First-principles data

DFT (LDA) run on Co3Pd4Ni (No. 187), Ag_Pd (site 2 of 2), 25% Ag finished: density of states within about 0.4 eV of the Fermi level = 1.095 states/eV per atom, spin polarisation near the Fermi level = -65.32 %, net spin moment of the cell = 7.076 μB, largest spin moment on one atom = 1.898 μB
HSE12s+SOC run on OsO2Cl2, sheet (remark: doubtful: the cells may be in different spin or electronic states, so their differences needn't come from the stated change) finished: density of states within about 0.4 eV of the Fermi level = 0.323 states/eV per atom
DFT (r2SCAN) run on HfAg3S4 (P-43m) finished: density of states within about 0.4 eV of the Fermi level = 0.685 states/eV per atom
DFT (r2SCAN) run on ordered Hf0.5Zr0.5Al2 (No. 216), neutral V_Hf, 24-atom cell finished: density of states within about 0.4 eV of the Fermi level = 0.386 states/eV per atom
DFT (r2SCAN) run on FeCo2PtNi4 (No. 99) finished: density of states within about 0.4 eV of the Fermi level = 0.821 states/eV per atom, spin polarisation near the Fermi level = -63.42 %, largest spin moment on one atom = 2.996 μB
MVS run on Mg2Pd3As2 (No. 12) finished: density of states within about 0.4 eV of the Fermi level = 0.363 states/eV per atom
DFT (r2SCAN) run on corundum-type V2O3 (No. 167), Pb_V, 1 in 16 finished: density of states within about 0.4 eV of the Fermi level = 0.411 states/eV per atom, spin polarisation near the Fermi level = 99.54 %, net spin moment of the cell = 29 μB, largest spin moment on one atom = 1.724 μB
r2SCAN+rVV10 run on Rh3Ga5 (No. 2) finished: density of states within about 0.4 eV of the Fermi level = 0.263 states/eV per atom
HISS run on Pd2P (No. 157) finished: density of states within about 0.4 eV of the Fermi level = 0.353 states/eV per atom
HSEsol run on Au3GaAl2 (No. 11), neutral Al_i, 24-atom cell finished: density of states within about 0.4 eV of the Fermi level = 0.188 states/eV per atom
DFT (PBEsol) run on Pb5Se5S (C2/m) finished: density of states within about 0.4 eV of the Fermi level = 0.539 states/eV per atom
DFT (PBEsol) run on SrV3O8 (No. 12) finished: density of states within about 0.4 eV of the Fermi level = 0.312 states/eV per atom, spin polarisation near the Fermi level = 80.61 %, shear modulus (Hill average) = 34.10 GPa, Young's modulus (Hill average) = 86.61 GPa, largest spin moment on one atom = 0.699 μB, Poisson's ratio (Hill average) = 0.270
hybrid DFT (HSE06) run on BaSi2 (No. 191), Ni_Si, 1 in 24 finished: density of states within about 0.4 eV of the Fermi level = 0.369 states/eV per atom
DFT (r2SCAN) run on Sc8BiSbTe6 (No. 71) finished: density of states within about 0.4 eV of the Fermi level = 0.671 states/eV per atom, energy of mixing from Sc4SbTe3 and Sc4BiTe3 in the Cmmm structure = 0.092 meV/atom
DFT (PBEsol) run on Ir2Rh3Pt2 (No. 12) finished: density of states within about 0.4 eV of the Fermi level = 1.322 states/eV per atom, shear modulus (Hill average) = 167.6 GPa, Young's modulus (Hill average) = 428.1 GPa, highest zone-centre vibration of the computed cell = 219.6 cm⁻¹, Poisson's ratio (Hill average) = 0.277, longitudinal speed of sound in a polycrystal = 5.455 km/s
rev-vdW-DF2 run on SrMgInAl2 (No. 44), Ca_Sr, 1 in 9 finished: density of states within about 0.4 eV of the Fermi level = 0.282 states/eV per atom
DFT (LDA) run on ScTi5Co6 (No. 71), neutral V_Ti (site 1 of 3), 24-atom cell finished: density of states within about 0.4 eV of the Fermi level = 0.907 states/eV per atom, spin polarisation near the Fermi level = 8.31 %, net spin moment of the cell = 4.848 μB, largest spin moment on one atom = 0.713 μB
DFT (PBEsol) run on Y6GeTe3Se2 (C2/m), Br substituting for Te (site 1 of 2), 1 in 9 finished: density of states within about 0.4 eV of the Fermi level = 0.413 states/eV per atom
DFT (PBEsol) run on CoNiCu2 (No. 12) finished: density of states within about 0.4 eV of the Fermi level = 1.085 states/eV per atom, spin polarisation near the Fermi level = -63.87 %, largest spin moment on one atom = 1.618 μB, energy of mixing from NiCu and CoCu in the Pmma structure = 22.11 meV/atom
DFT (PBEsol) run on WTiC2 (Pmm2), neutral C vacancy (next to 4 Ti and 2 W), 32-atom cell finished: density of states within about 0.4 eV of the Fermi level = 0.731 states/eV per atom
HISS run on ScPtZn (No. 63), neutral Pt_Sc, 36-atom cell finished: density of states within about 0.4 eV of the Fermi level = 0.378 states/eV per atom
mBEEF run on Mg2IrCuO6 (R3), neutral Mg vacancy (site 1 of 2), 40-atom cell finished: density of states within about 0.4 eV of the Fermi level = 0.582 states/eV per atom
vdW-DF run on MgMoIr2 (No. 123), Pt_Ir, 1 in 16 finished: density of states within about 0.4 eV of the Fermi level = 0.561 states/eV per atom
r2SCAN+rVV10 run on Mn2Ge (No. 194), Ni_Ge, 1 in 12 finished: density of states within about 0.4 eV of the Fermi level = 0.592 states/eV per atom, spin polarisation near the Fermi level = -29.82 %, net spin moment of the cell = 80.75 μB, largest spin moment on one atom = 3.609 μB